compound & symmetry & theory & incompressibility [GPa] \\
\hline
PbAuZr & P-6m2 & PBEsol & 107 \\